Calculated properties

Formula	System	Functional	Remark	Stable charge state at the VBM of 4H-SiC [e]	Equilibrium defect charge with EF aligned to the bottom of the conduction band of 4H-SiC [e]
a regular C-C bond with added H near the interface of SiO2 on the polar faces of 4H-SiC (model 4)	1.1 Å into the 4H-SiC from interface 1, the Si face, (0001), of 4H-SiC against SiO2	r2SCAN	one site in one model; shallow levels aren't counted; the passivant doesn't stay bonded at the defect; the defect moves or rebonds away from this site	1	-1